Relaxed structures from a DFT study of an As dangling bond (backed by two Ga and one As) near the interface of Al2O3 on As-terminated GaAs(001)

They can include metastable forms and reference structures, such as a clean host or a free molecule. Learned potentials proposed many of the starting structures, and made any amorphous part.

A reaction's end (Al56As56Ga48H4O78), relaxed in r2SCAN:
242
Lattice="11.3358 0 0 0 11.3358 0 -0.0883 -0.3394 31.3893" pbc="T T T"
As 9.569 3.448 0.206
As 3.63 3.555 0.285
As 1.152 6.575 0.317
As 7.517 7.312 0.349
As 0.856 0.411 0.404
H 0.082 5.518 0.532
As 10.305 10.033 0.569
As 4.839 10.159 0.744
As 6.547 0.597 0.941
Ga 8.538 5.314 1.487
Ga 11.166 2.511 1.723
Ga 2.705 5.286 1.733
Ga 5.362 2.691 1.778
Ga 0.028 8.08 1.855
Ga 5.874 8.185 1.904
Ga 2.743 11.023 1.911
Ga 8.558 10.944 2.103
As 7.047 3.972 3.062
As 4.226 6.747 3.099
As 1.321 3.863 3.206
As 9.831 6.697 3.175
As 4.112 1.17 3.312
As 1.427 9.497 3.292
As 9.917 1.145 3.354
As 7.125 9.543 3.48
Ga 5.631 5.332 4.55
Ga 8.393 2.57 4.627
Ga 11.259 5.298 4.608
Ga 2.704 2.538 4.727
Ga 2.85 8.075 4.661
Ga -0.012 10.965 4.688
Ga 5.589 11.041 4.697
Ga 8.526 8.055 4.76
As 4.211 3.947 6.045
As 1.36 1.054 6.125
As 7.033 1.115 6.075
As 9.841 3.924 6.075
As 1.38 6.685 6.052
As 7.014 6.685 6.091
As 9.919 9.544 6.106
As 4.2 9.562 6.078
Ga 5.604 2.521 7.479
Ga 11.251 2.476 7.493
Ga 2.795 5.31 7.504
Ga 8.439 5.304 7.52
Ga -0.004 8.122 7.492
Ga 5.626 8.153 7.489
Ga 2.79 10.97 7.522
Ga 8.462 10.988 7.476
As 4.217 1.079 8.901
As 9.86 1.056 8.925
As 1.362 3.876 8.904
As 7.022 3.893 8.928
As 4.207 6.745 8.914
As 9.878 6.733 8.901
As 1.378 9.537 8.926
As 7.049 9.567 8.902
Ga 2.782 2.463 10.333
Ga 8.437 2.474 10.336
Ga 5.632 5.341 10.332
Ga 11.28 5.301 10.312
Ga 8.461 8.139 10.327
Ga 11.277 10.943 10.329
Ga 5.644 11.008 10.316
Ga 2.786 8.132 10.351
As 1.37 1.014 11.73
As 4.204 3.929 11.722
As 9.823 3.933 11.732
As 1.363 6.686 11.749
As 4.217 9.586 11.709
As 7.063 1.055 11.775
As 7.063 6.724 11.779
As 9.852 9.537 11.766
Ga 11.226 2.45 13.046
Ga 5.659 2.557 13.115
Ga 5.643 8.203 13.116
Ga 2.786 5.29 13.194
Ga 11.241 8.062 13.152
Ga 2.804 10.944 13.177
Ga 8.468 10.961 13.228
Ga 8.459 5.319 13.275
As 4.251 1.141 14.482
As 1.312 3.789 14.483
As 4.226 6.815 14.547
As 1.376 9.417 14.524
As 9.93 1.072 14.552
As 7.012 9.527 14.63
As 7.034 3.863 14.689
As 9.925 6.69 14.723
Ga 2.667 2.331 15.918
Ga 0.076 10.928 15.897
Ga 5.631 11.096 15.938
Ga 5.594 5.401 15.979
Ga 8.524 2.404 16.103
Ga -0.024 5.087 16.07
Ga 2.703 8.014 16.081
Ga 8.545 8.221 16.105
As 3.596 4.381 17.094
As 9.535 10.151 17.147
As 3.676 10.138 17.164
As 1.817 0.547 17.408
As 10.108 3.55 17.524
As 1.803 6.078 17.512
As 7.069 6.7 17.512
As 7.021 1.004 17.554
H 5.926 2.092 17.728
H 3.966 4.055 18.515
Al 8.702 5.193 18.579
Al 10.051 9.854 19.405
Al 4.261 10.283 19.499
O 9.754 6.119 19.644
Al 6.403 7.412 19.719
O 10.922 8.341 19.931
O 5.107 8.761 20.019
O 5.323 0.311 20.098
O 8.426 10.152 20.121
O 2.744 2.001 20.235
O 8.182 4.363 20.153
O 2.29 7.585 20.19
O 2.599 10.354 20.174
Al 7.277 0.138 20.291
Al 1.501 0.58 20.412
O 5.481 3.273 20.42
O 5.134 6.272 20.427
Al 1.22 9.099 20.369
O 0.082 10.663 20.385
Al 1.567 5.931 20.489
O 8.252 1.621 20.568
Al 4.453 1.81 20.58
O 0.276 1.96 20.614
O 0.362 4.62 20.567
O 2.868 4.683 20.705
Al 3.967 7.588 20.699
Al 7.249 3.092 20.822
O 7.763 7.756 20.767
Al 1.547 3.287 20.905
Al 9.91 4.761 20.888
Al 9.612 7.427 20.874
Al 4.591 4.725 21.14
Al 9.993 1.668 21.28
Al 7.886 9.24 21.853
O 9.707 3.282 22.056
O 9.734 6.068 22.119
O 9.62 8.892 22.125
O 1.083 9.069 22.145
O 7.208 10.922 22.114
O 1.819 0.616 22.267
O 4.414 1.726 22.348
O 1.381 6.361 22.329
O 3.796 7.727 22.432
Al 10.943 10.108 22.36
O 10.138 0.38 22.464
O 7.017 2.952 22.601
O 1.521 3.452 22.831
O 4.836 4.567 22.853
O 4.198 10.26 22.942
Al 3.443 0.395 23.021
Al 2.079 7.885 22.955
O 6.701 8.519 23.162
Al 4.96 8.809 23.266
Al 8.588 3.088 23.418
Al 1.393 1.813 23.52
Al 5.463 2.625 23.456
Al 1.341 5.101 23.56
Al 7.511 0.235 23.742
Al 9.542 5.976 23.833
O 8.651 1.555 24.2
O 11.188 10.296 24.165
O 6.018 0.961 24.362
O 8.531 4.544 24.37
Al 10.052 0.394 24.478
O 2.768 1.154 24.488
O -0.005 1.745 24.512
O 11.138 5.445 24.521
O 2.737 5.635 24.545
O 8.766 7.407 24.452
Al 4.603 5.086 24.589
O 2.064 8.462 24.625
O 8.649 10.421 24.551
Al 6.753 7.677 24.825
O 4.937 8.243 24.938
O 4.977 3.351 24.954
O 6.311 5.946 25.035
Al 9.129 8.903 25.34
Al 0.786 9.494 25.361
Al 3.479 9.009 25.785
Al 7.546 4.923 25.853
O 4.256 10.601 25.938
Al 5.608 0.383 25.995
Al 2.857 0.547 26.172
Al -0.009 1.991 26.268
Al 10.848 5.102 26.301
Al 2.687 6.052 26.34
O 7.589 8.521 26.274
O 10.738 8.762 26.286
O 1.922 10.33 26.351
O 10.317 0.536 26.477
O 4.114 5.063 26.457
O 9.064 5.643 26.639
Al 4.739 3.42 26.731
O 10.642 3.475 26.695
O 4.449 1.53 26.827
O 1.675 1.836 26.826
O 6.985 0.074 26.925
O 3.14 7.692 26.95
O 6.575 3.877 26.973
O 1.08 5.648 26.957
Al 7.734 8.399 28.003
Al 11.127 8.734 28.1
Al 10.314 0.388 28.253
O 3.814 3.188 28.41
Al 8.885 5.628 28.42
O 7.467 6.73 28.519
Al 6.932 0.157 28.641
Al 1.618 2.348 28.564
O 9.423 8.643 28.622
Al 4.431 1.428 28.738
Al 6.82 3.585 28.747
O 1.024 7.64 28.684
Al 2.95 7.719 28.749
O 0.194 10.405 28.653
O 11.122 1.865 28.778
O 8.498 3.999 28.923
O 10.543 5.47 28.913
Al 1.024 5.748 28.894
O 5.127 -0.219 28.995
O 6.238 1.941 28.988
O 8.796 0.053 29.103
O 2.634 0.93 29.081
O 2.892 5.911 29.063
O 1.082 3.905 29.203
O 7.117 9.549 29.224
O 4.847 7.803 29.282
Al 10.54 3.59 29.391
O 5.668 4.88 29.407
O 2.935 9.446 29.368
Al 3.902 4.51 29.627
Al 1.747 10.768 29.57
Al 6.12 6.583 29.747
Al 4.751 9.561 29.734
Al 8.812 9.775 29.944
H 6.842 0.42 30.875

A reaction's end (Al56As56Ga48H4O78), relaxed in r2SCAN:
242
Lattice="11.3358 0 0 0 11.3358 0 -0.0883 -0.3394 31.3893" pbc="T T T"
As 9.626 3.472 0.053
As 3.636 3.531 0.271
As 1.123 6.535 0.273
As 7.537 7.309 0.315
As 0.87 0.404 0.381
H 0.056 5.479 0.512
As 10.323 10.025 0.557
As 4.853 10.156 0.74
As 6.563 0.591 0.922
Ga 8.576 5.284 1.407
Ga 11.161 2.523 1.632
Ga 2.703 5.275 1.698
Ga 5.378 2.68 1.761
Ga 0.036 8.071 1.818
Ga 5.894 8.181 1.882
Ga 2.754 11.022 1.892
Ga 8.574 10.943 2.085
As 7.072 3.975 3.012
As 4.235 6.743 3.056
As 9.839 6.682 3.129
As 1.316 3.854 3.161
As 4.123 1.168 3.29
As 9.936 1.164 3.301
As 1.439 9.488 3.257
As 7.142 9.54 3.457
Ga 5.648 5.331 4.506
Ga 8.41 2.575 4.586
Ga 11.27 5.298 4.569
Ga 2.866 8.075 4.626
Ga 0.001 10.975 4.642
Ga 2.711 2.547 4.692
Ga 8.546 8.046 4.725
Ga 5.604 11.04 4.671
As 7.049 1.122 6.036
As 9.852 3.929 6.04
As 4.224 3.954 6.006
As 1.393 6.687 6.01
As 4.212 9.564 6.046
As 1.371 1.059 6.088
As 7.025 6.686 6.054
As 9.935 9.55 6.064
Ga 5.619 2.528 7.441
Ga 8.477 10.995 7.436
Ga 11.264 2.483 7.459
Ga 2.808 5.322 7.467
Ga 8.45 5.308 7.487
Ga 0.015 8.128 7.451
Ga 5.641 8.158 7.456
Ga 2.804 10.978 7.488
As 4.232 1.089 8.865
As 9.871 1.065 8.887
As 1.374 3.891 8.866
As 7.034 3.9 8.896
As 9.894 6.742 8.859
As 4.216 6.756 8.881
As 1.393 9.543 8.888
As 7.063 9.578 8.863
Ga 2.801 2.486 10.293
Ga 8.451 2.482 10.307
Ga 5.638 5.349 10.295
Ga 11.288 5.311 10.281
Ga 2.805 8.153 10.323
Ga 8.481 8.152 10.284
Ga 5.662 11.02 10.284
Ga 11.29 10.95 10.286
As 1.383 1.031 11.671
As 7.077 1.065 11.749
As 4.221 3.94 11.695
As 9.833 3.942 11.708
As 1.375 6.703 11.711
As 7.078 6.738 11.724
As 4.234 9.609 11.686
As 9.861 9.557 11.73
Ga 11.244 2.445 13.007
Ga 5.678 2.565 13.099
Ga 11.254 8.082 13.109
Ga 5.677 8.217 13.074
Ga 2.826 11.004 13.135
Ga 2.793 5.309 13.158
Ga 8.441 5.328 13.236
Ga 8.484 10.975 13.209
As 1.349 3.766 14.43
As 9.944 1.089 14.537
As 4.252 1.188 14.479
As 4.282 6.811 14.494
As 1.374 9.492 14.454
As 7.028 9.539 14.614
As 7.027 3.889 14.678
As 9.897 6.726 14.663
Ga 11.22 5.033 15.902
Ga 2.823 8.177 15.915
Ga 0.106 10.974 15.899
Ga 5.652 11.133 15.902
Ga 2.79 2.494 15.985
Ga 5.48 5.31 16.02
Ga 8.527 2.43 16.077
Ga 8.53 8.222 16.12
As 1.911 6.063 17.006
As 9.575 10.142 17.143
As 3.696 10.198 17.152
As 1.845 0.611 17.393
As 3.693 4.341 17.434
As 7.033 1.022 17.541
As 10.12 3.587 17.499
As 7.045 6.686 17.502
H 5.936 2.108 17.716
H 1.426 6.295 18.424
Al 8.698 5.21 18.587
Al 10.04 9.841 19.411
Al 4.244 10.261 19.5
O 9.739 6.114 19.686
Al 6.399 7.394 19.722
O 10.905 8.33 19.958
O 5.071 8.733 20.018
O 5.31 0.288 20.093
O 8.411 10.134 20.12
O 8.185 4.341 20.152
O 2.24 7.495 20.232
O 2.577 10.312 20.177
Al 7.27 0.128 20.282
O 2.727 1.989 20.262
Al 1.479 0.571 20.406
O 5.478 3.248 20.42
Al 1.194 9.075 20.392
O 0.063 10.654 20.411
O 5.132 6.257 20.451
O 8.256 1.604 20.56
Al 4.443 1.794 20.573
O 0.259 1.964 20.604
O 0.357 4.632 20.618
Al 3.946 7.552 20.706
Al 7.244 3.07 20.813
O 2.845 4.685 20.805
Al 1.55 5.913 20.778
O 7.75 7.746 20.791
Al 1.535 3.268 20.936
Al 9.889 4.759 20.92
Al 9.598 7.422 20.915
Al 4.595 4.698 21.133
Al 9.985 1.662 21.283
Al 7.876 9.24 21.859
O 9.697 3.271 22.066
O 9.611 8.905 22.149
O 7.206 10.922 22.116
O 9.742 6.057 22.169
O 1.069 9.056 22.169
O 1.774 0.618 22.281
O 4.399 1.7 22.345
O 3.77 7.715 22.442
Al 10.939 10.126 22.385
O 10.145 0.406 22.497
O 1.329 6.369 22.502
O 7.011 2.91 22.592
O 1.484 3.443 22.883
O 4.85 4.533 22.851
O 4.149 10.243 22.95
Al 3.405 0.389 23.019
Al 2.076 7.912 23.018
O 6.687 8.524 23.165
Al 4.945 8.808 23.266
Al 5.449 2.607 23.445
Al 8.571 3.065 23.417
Al 1.347 1.799 23.568
Al 7.515 0.226 23.748
Al 1.315 5.059 23.695
Al 9.54 5.938 23.894
O 8.639 1.551 24.232
O 11.212 10.337 24.19
O 6.015 0.94 24.365
O 8.498 4.513 24.368
Al 10.05 0.412 24.534
O 2.744 1.13 24.496
O 8.755 7.393 24.457
O -0.032 1.806 24.608
Al 4.605 5.061 24.586
O 11.105 5.371 24.642
O 2.762 5.608 24.584
O 8.659 10.416 24.559
O 2.064 8.483 24.674
Al 6.745 7.666 24.818
O 4.952 3.323 24.948
O 4.932 8.237 24.938
O 6.291 5.933 25.021
Al 9.12 8.89 25.34
Al 0.784 9.522 25.401
Al 7.506 4.894 25.839
Al 3.492 9.002 25.808
Al 5.617 0.367 25.999
O 4.255 10.595 25.951
Al 2.859 0.548 26.186
O 7.574 8.521 26.264
O 10.732 8.75 26.29
Al -0.015 1.99 26.389
Al 2.734 6.034 26.375
O 1.914 10.35 26.4
O 10.307 0.518 26.503
O 4.153 5.043 26.485
Al 10.827 5.122 26.474
O 8.998 5.626 26.61
Al 4.733 3.389 26.725
O 4.463 1.518 26.837
O 1.711 1.875 26.819
O 6.994 0.06 26.932
O 10.619 3.471 26.96
O 6.561 3.834 26.96
O 1.138 5.616 26.962
O 3.172 7.683 26.967
Al 7.711 8.402 27.991
Al 11.119 8.686 28.109
Al 10.332 0.319 28.275
O 3.763 3.156 28.422
Al 8.84 5.66 28.39
O 7.423 6.736 28.491
Al 6.945 0.137 28.649
Al 1.727 2.364 28.566
O 9.408 8.603 28.619
Al 4.447 1.399 28.747
O 11.205 1.776 28.728
Al 6.82 3.572 28.734
O 10.554 5.516 28.679
O 1.045 7.623 28.683
O 0.196 10.343 28.664
Al 2.965 7.71 28.762
O 8.49 4.022 28.876
Al 1.05 5.742 28.904
O 5.143 -0.238 28.994
O 6.241 1.931 28.991
O 8.806 0.015 29.115
O 2.663 0.892 29.067
Al 10.545 3.541 29.076
O 1.069 3.899 29.146
O 2.915 5.9 29.074
O 7.109 9.535 29.226
O 4.846 7.791 29.291
O 5.668 4.86 29.395
O 2.947 9.431 29.375
Al 3.909 4.492 29.633
Al 1.753 10.747 29.557
Al 6.109 6.57 29.743
Al 4.762 9.549 29.74
Al 8.802 9.728 29.96
H 6.854 0.417 30.855

A reaction's end (Al56As56Ga48H4O78), relaxed in r2SCAN:
242
Lattice="11.3358 0 0 0 11.3358 0 -0.0883 -0.3394 31.3893" pbc="T T T"
As 9.571 3.441 0.206
As 3.634 3.55 0.277
As 1.153 6.569 0.31
As 7.516 7.307 0.342
As 0.86 0.407 0.398
H 0.083 5.512 0.526
As 10.306 10.029 0.561
As 4.84 10.153 0.736
As 6.549 0.592 0.935
Ga 8.539 5.31 1.49
Ga 11.168 2.507 1.729
Ga 2.709 5.28 1.73
Ga 5.364 2.685 1.778
Ga 0.03 8.075 1.853
Ga 5.875 8.181 1.903
Ga 2.745 11.018 1.911
Ga 8.56 10.94 2.1
As 7.049 3.965 3.066
As 4.228 6.741 3.101
As 1.326 3.859 3.209
As 9.834 6.692 3.177
As 4.115 1.164 3.314
As 1.428 9.491 3.292
As 9.918 1.137 3.357
As 7.127 9.538 3.479
Ga 8.396 2.564 4.636
Ga 5.632 5.325 4.558
Ga 11.262 5.294 4.616
Ga 2.708 2.532 4.735
Ga 2.851 8.07 4.667
Ga -0.009 10.959 4.696
Ga 5.593 11.034 4.705
Ga 8.527 8.049 4.766
As 1.364 1.048 6.133
As 7.036 1.107 6.085
As 4.214 3.94 6.057
As 9.844 3.918 6.084
As 1.383 6.68 6.063
As 7.016 6.678 6.099
As 9.921 9.538 6.115
As 4.202 9.556 6.087
Ga 5.608 2.512 7.496
Ga 11.256 2.47 7.507
Ga 2.796 5.304 7.52
Ga 8.44 5.297 7.534
Ga -0.003 8.116 7.509
Ga 5.627 8.144 7.502
Ga 2.793 10.964 7.536
Ga 8.465 10.98 7.491
As 9.865 1.049 8.939
As 4.22 1.07 8.92
As 1.365 3.869 8.922
As 7.026 3.886 8.946
As 4.209 6.738 8.933
As 9.877 6.725 8.918
As 1.381 9.532 8.942
As 7.051 9.556 8.915
Ga 11.278 5.293 10.333
Ga 5.647 10.993 10.336
Ga 2.789 2.459 10.358
Ga 8.445 2.467 10.358
Ga 5.63 5.328 10.355
Ga 2.787 8.128 10.374
Ga 8.459 8.129 10.351
Ga 11.284 10.94 10.351
As 4.219 9.578 11.738
As 1.376 1.01 11.758
As 7.066 1.044 11.791
As 4.205 3.921 11.753
As 9.83 3.92 11.762
As 1.364 6.679 11.766
As 7.061 6.711 11.803
As 9.856 9.531 11.784
Ga 5.664 2.536 13.143
Ga 11.253 2.458 13.09
Ga 2.777 5.286 13.227
Ga 11.245 8.057 13.174
Ga 5.624 8.171 13.15
Ga 2.817 10.949 13.211
Ga 8.476 10.956 13.245
Ga 8.45 5.299 13.303
As 4.24 1.159 14.529
As 1.345 3.779 14.539
As 1.391 9.406 14.546
As 9.939 1.071 14.576
As 4.216 6.78 14.593
As 7.008 9.517 14.636
As 7.014 3.856 14.721
As 9.933 6.668 14.738
Ga 0.12 10.951 15.902
Ga 5.626 11.085 15.941
Ga 2.802 2.482 16.045
Ga 5.425 5.244 16.049
Ga 8.526 2.413 16.111
Ga 0.003 5.079 16.104
Ga 2.692 7.978 16.121
Ga 8.498 8.161 16.092
As 9.583 10.07 17.103
As 3.668 10.13 17.167
As 1.836 0.573 17.424
As 3.713 4.271 17.528
As 7.021 6.662 17.486
As 7.039 0.982 17.557
As 10.099 3.559 17.555
As 1.839 6.017 17.561
H 5.955 2.071 17.759
Al 8.683 5.215 18.567
H 10.949 7.646 19.057
Al 10.018 9.951 19.357
Al 4.3 10.297 19.473
O 9.755 6.179 19.639
Al 6.393 7.413 19.675
O 10.971 8.294 19.788
O 5.128 8.775 20.016
O 5.334 0.332 20.077
O 8.418 10.169 20.1
Al 7.271 0.176 20.232
O 2.747 2.012 20.229
O 8.208 4.397 20.166
O 2.326 7.611 20.177
O 2.651 10.388 20.186
Al 1.52 0.601 20.345
O 5.516 3.279 20.41
Al 1.605 5.913 20.402
O 5.147 6.283 20.424
Al 1.342 9.145 20.358
O 0.098 10.59 20.357
O 8.268 1.641 20.546
Al 4.463 1.838 20.539
O 0.366 4.618 20.541
O 0.274 1.946 20.584
O 2.872 4.675 20.726
Al 3.998 7.598 20.702
Al 7.27 3.112 20.817
O 7.717 7.769 20.777
Al 1.555 3.288 20.889
Al 9.932 4.745 20.872
Al 9.485 7.38 20.947
Al 4.603 4.722 21.097
Al 9.996 1.675 21.266
Al 7.871 9.282 21.828
O 9.641 8.886 22.013
O 9.725 3.279 22.054
O 9.7 6.034 22.123
O 1.076 9.032 22.103
O 7.212 10.951 22.083
O 1.81 0.602 22.232
O 4.42 1.735 22.314
O 1.377 6.352 22.285
Al 10.968 10.107 22.328
O 10.144 0.36 22.421
O 3.806 7.729 22.43
O 7.035 2.956 22.593
O 1.509 3.441 22.812
O 4.851 4.562 22.823
Al 2.082 7.854 22.937
O 4.203 10.267 22.919
Al 3.447 0.404 22.978
O 6.711 8.551 23.158
Al 4.964 8.822 23.258
Al 5.461 2.645 23.423
Al 8.6 3.084 23.413
Al 1.393 1.799 23.49
Al 1.345 5.097 23.522
Al 7.506 0.241 23.721
Al 9.543 5.961 23.847
O 11.178 10.262 24.131
O 8.665 1.542 24.176
O 6.02 0.968 24.343
O 8.534 4.535 24.37
O 8.787 7.42 24.417
Al 10.053 0.374 24.457
O 2.774 1.151 24.453
O 0.001 1.709 24.487
O 11.148 5.447 24.503
O 2.739 5.642 24.511
O 8.648 10.408 24.513
Al 4.607 5.087 24.559
O 2.062 8.454 24.599
Al 6.75 7.688 24.815
O 4.979 3.355 24.93
O 4.94 8.248 24.926
O 6.32 5.953 25.015
Al 9.135 8.903 25.329
Al 0.786 9.482 25.34
Al 7.543 4.923 25.845
Al 3.474 9.015 25.77
O 4.26 10.604 25.917
Al 5.611 0.388 25.974
Al 2.863 0.547 26.14
Al -0.006 1.974 26.242
Al 10.858 5.094 26.287
Al 2.686 6.054 26.312
O 7.6 8.514 26.26
O 10.741 8.761 26.274
O 1.927 10.328 26.313
O 4.114 5.066 26.428
O 10.32 0.516 26.454
O 10.639 3.462 26.632
O 9.07 5.645 26.622
Al 4.737 3.423 26.709
O 4.451 1.533 26.805
O 1.679 1.83 26.799
O 6.987 0.071 26.905
O 1.087 5.639 26.941
O 3.135 7.693 26.929
O 6.571 3.878 26.958
Al 7.74 8.393 27.993
Al 11.131 8.732 28.09
Al 10.316 0.384 28.235
O 3.807 3.188 28.39
Al 8.889 5.62 28.405
Al 1.627 2.349 28.538
O 7.471 6.724 28.505
Al 6.933 0.153 28.622
O 9.428 8.641 28.61
O 0.201 10.404 28.637
Al 4.431 1.425 28.719
O 11.122 1.869 28.745
Al 6.818 3.582 28.734
O 1.026 7.634 28.668
Al 2.954 7.716 28.732
O 8.495 3.995 28.909
O 10.549 5.454 28.893
Al 1.03 5.743 28.883
O 5.127 -0.223 28.977
O 6.237 1.937 28.968
O 8.799 0.05 29.085
O 2.635 0.928 29.062
O 2.896 5.91 29.051
O 1.089 3.898 29.192
O 7.121 9.547 29.208
O 4.85 7.801 29.264
Al 10.549 3.583 29.402
O 5.666 4.877 29.392
O 2.935 9.443 29.352
Al 3.901 4.504 29.618
Al 1.75 10.768 29.564
Al 6.121 6.579 29.737
Al 4.751 9.558 29.723
Al 8.813 9.774 29.935
H 6.842 0.416 30.867

A reaction's end (Al56As56Ga48H4O78), relaxed in HSE06:
242
Lattice="11.3358 0 0 0 11.3358 0 -0.0883 -0.3394 31.3893" pbc="T T T"
As 9.625 3.476 0.029
As 3.626 3.526 0.26
As 1.105 6.514 0.253
As 7.553 7.338 0.302
As 0.863 0.402 0.376
H 0.041 5.46 0.516
As 10.331 10.037 0.551
As 4.858 10.163 0.739
As 6.558 0.587 0.916
Ga 8.582 5.296 1.384
Ga 11.164 2.538 1.616
Ga 5.38 2.689 1.747
Ga 2.706 5.281 1.683
Ga 0.037 8.071 1.794
Ga 5.899 8.182 1.873
Ga 2.753 11.025 1.883
Ga 8.576 10.947 2.077
As 7.077 3.984 2.993
As 4.236 6.747 3.043
As 1.32 3.86 3.148
As 9.84 6.687 3.114
As 1.437 9.489 3.242
As 4.126 1.174 3.276
As 9.941 1.173 3.287
As 7.142 9.546 3.447
Ga 5.651 5.334 4.494
Ga 8.411 2.582 4.573
Ga 11.271 5.303 4.558
Ga 2.868 8.08 4.616
Ga 0.002 10.979 4.629
Ga 2.712 2.55 4.683
Ga 8.548 8.05 4.716
Ga 5.604 11.047 4.66
As 7.051 1.128 6.026
As 9.854 3.934 6.031
As 4.227 3.959 5.997
As 1.394 6.691 6.001
As 7.027 6.689 6.046
As 4.213 9.569 6.038
As 1.372 1.062 6.08
As 9.936 9.556 6.055
Ga 5.621 2.532 7.436
Ga 0.017 8.133 7.445
Ga 5.643 8.162 7.45
Ga 8.478 11 7.431
Ga 11.265 2.488 7.452
Ga 2.81 5.326 7.462
Ga 8.452 5.312 7.483
Ga 2.805 10.983 7.483
As 4.234 1.094 8.862
As 9.872 1.07 8.885
As 1.376 3.894 8.863
As 7.036 3.903 8.893
As 9.897 6.747 8.856
As 4.218 6.761 8.878
As 1.394 9.548 8.886
As 7.064 9.582 8.86
Ga 2.803 2.489 10.293
Ga 8.453 2.486 10.309
Ga 11.291 5.315 10.281
Ga 5.64 5.353 10.295
Ga 2.806 8.156 10.324
Ga 8.484 8.157 10.283
Ga 5.663 11.025 10.284
Ga 11.292 10.955 10.286
As 1.386 1.035 11.675
As 4.223 3.942 11.698
As 9.835 3.948 11.712
As 1.379 6.706 11.715
As 7.083 6.74 11.725
As 4.235 9.614 11.689
As 9.863 9.562 11.733
As 7.08 1.067 11.754
Ga 11.246 2.449 13.012
Ga 5.682 2.568 13.104
Ga 11.254 8.085 13.112
Ga 5.683 8.223 13.074
Ga 2.828 11.009 13.143
Ga 2.798 5.312 13.165
Ga 8.442 5.332 13.244
Ga 8.486 10.979 13.219
As 1.351 3.771 14.437
As 9.948 1.092 14.55
As 4.254 1.191 14.489
As 4.292 6.814 14.495
As 1.375 9.495 14.462
As 7.031 9.541 14.624
As 7.032 3.888 14.689
As 9.898 6.733 14.673
Ga 11.219 5.039 15.908
Ga 2.829 8.175 15.911
Ga 0.104 10.972 15.913
Ga 5.657 11.135 15.913
Ga 2.79 2.497 15.991
Ga 5.487 5.314 16.023
Ga 8.532 2.43 16.095
Ga 8.533 8.229 16.136
As 1.925 6.064 16.995
As 3.685 10.207 17.152
As 9.548 10.175 17.153
As 1.855 0.605 17.399
As 3.69 4.355 17.43
As 10.13 3.589 17.512
As 7.051 6.681 17.512
As 7.032 1.024 17.559
H 5.935 2.11 17.733
H 1.465 6.331 18.41
Al 8.703 5.206 18.598
Al 10.03 9.841 19.419
Al 4.23 10.255 19.501
O 9.736 6.111 19.703
Al 6.387 7.388 19.731
O 10.891 8.332 19.958
O 5.052 8.72 20.011
O 5.299 0.28 20.097
O 8.4 10.13 20.125
O 8.188 4.334 20.159
O 2.225 7.479 20.248
O 2.563 10.299 20.179
Al 7.267 0.127 20.282
O 2.723 1.981 20.275
Al 1.476 0.563 20.421
O 5.477 3.24 20.43
Al 1.18 9.067 20.403
O 0.057 10.649 20.425
O 5.12 6.251 20.462
O 8.256 1.599 20.567
Al 4.439 1.787 20.582
O 0.258 1.956 20.616
O 0.357 4.626 20.634
Al 3.934 7.546 20.711
Al 7.247 3.065 20.818
O 2.842 4.672 20.821
Al 1.55 5.899 20.808
O 7.738 7.745 20.796
Al 9.886 4.758 20.931
Al 9.587 7.42 20.924
Al 1.53 3.258 20.953
Al 4.592 4.689 21.142
Al 9.983 1.659 21.293
Al 7.87 9.24 21.858
O 9.691 3.267 22.069
O 9.601 8.902 22.148
O 7.205 10.92 22.117
O 9.739 6.055 22.181
O 1.055 9.045 22.176
O 1.775 0.616 22.29
O 4.4 1.695 22.351
O 3.766 7.72 22.444
Al 10.929 10.121 22.385
O 10.145 0.403 22.503
O 1.33 6.362 22.522
O 7.01 2.905 22.593
O 1.475 3.438 22.897
O 4.85 4.519 22.858
Al 3.406 0.388 23.027
Al 2.074 7.91 23.02
O 4.138 10.24 22.959
O 6.681 8.527 23.169
Al 4.94 8.81 23.273
Al 5.449 2.609 23.444
Al 8.567 3.061 23.418
Al 1.344 1.792 23.575
Al 7.518 0.226 23.746
Al 1.31 5.052 23.712
Al 9.537 5.931 23.906
O 8.641 1.548 24.23
O 11.203 10.327 24.19
O 6.019 0.935 24.364
O 8.488 4.509 24.366
Al 10.049 0.408 24.533
O 2.742 1.131 24.499
O 8.755 7.391 24.46
O -0.031 1.793 24.617
Al 4.605 5.051 24.591
O 2.763 5.595 24.59
O 8.659 10.417 24.56
O 11.099 5.362 24.656
O 2.061 8.479 24.674
Al 6.744 7.668 24.818
O 4.932 8.244 24.941
O 4.967 3.319 24.951
O 6.286 5.937 25.018
Al 9.121 8.891 25.334
Al 0.782 9.518 25.397
Al 7.497 4.894 25.833
Al 3.486 9.006 25.805
Al 5.613 0.368 25.996
O 4.251 10.599 25.95
Al 2.86 0.543 26.184
O 7.58 8.521 26.261
O 10.732 8.751 26.289
Al -0.014 1.978 26.396
Al 2.74 6.03 26.377
O 1.92 10.341 26.389
O 10.307 0.513 26.507
O 4.155 5.036 26.479
Al 10.826 5.116 26.494
O 8.991 5.611 26.601
Al 4.739 3.386 26.726
O 4.462 1.516 26.834
O 1.711 1.862 26.822
O 6.985 0.059 26.929
O 10.625 3.46 26.97
O 6.558 3.839 26.962
O 1.145 5.609 26.957
O 3.173 7.681 26.962
Al 7.721 8.403 27.986
Al 11.121 8.685 28.105
Al 10.334 0.312 28.276
O 3.777 3.155 28.415
Al 8.834 5.65 28.378
O 7.429 6.739 28.485
Al 6.944 0.132 28.641
Al 1.726 2.353 28.564
O 10.555 5.511 28.638
O 9.413 8.604 28.616
Al 4.453 1.399 28.74
O 11.212 1.766 28.725
Al 6.812 3.575 28.733
O 1.046 7.62 28.675
O 0.2 10.339 28.662
Al 2.966 7.709 28.754
O 8.479 4.026 28.878
Al 1.055 5.738 28.891
O 5.145 -0.238 28.997
O 6.241 1.931 28.985
O 8.806 0.012 29.11
O 2.669 0.892 29.068
Al 10.556 3.536 29.057
O 1.073 3.894 29.134
O 2.917 5.9 29.067
O 7.116 9.536 29.215
O 4.844 7.795 29.292
O 5.669 4.867 29.401
O 2.944 9.429 29.374
Al 3.911 4.492 29.626
Al 1.755 10.748 29.554
Al 6.114 6.579 29.738
Al 4.756 9.55 29.738
Al 8.802 9.727 29.954
H 6.847 0.417 30.85
